Simulation summary

Ba4Pt2LiAuAs4 (Imm2) by vdW-DF2 (remark: doubtful: it includes the strain energy of another functional's geometry) → E<sub>mix</sub> (ref. Ba<sub>2</sub>PtAuAs<sub>2</sub> and Ba<sub>2</sub>PtLiAs<sub>2</sub>, both P-6m2) 0.097 meV atom⁻¹